With LAK on r2SCAN geometries, we obtain for O-doped AlSb (F-43m, 2.7×10²⁰ cm⁻³, 1.56% of Sb sites substituted) (dopants neutral and periodically arranged, cell fixed at undoped r2SCAN+rVV10, Wyckoff site symmetry 3m, no SOC) (remark: not checked against measurements) a theoretical average energy above E_V of the second-lowest majority-spin defect band in the gap of 1.45 eV, a theoretical bottom of the second-lowest in-gap impurity band in the majority-spin channel, referenced to the valence band maximum of 1.22 eV, a theoretical top of the second-lowest in-gap impurity band (majority spin) vs. VBM of 1.61 eV, a fractional occupancy of the second-lowest impurity band in the band gap, majority spin of 0.0 %, an O-projected weight of the second-lowest majority-spin impurity band within the bandgap of 4 % and a contribution from atoms neighbouring the O impurity to the second-lowest-lying majority-spin defect band in the gap of 27 %.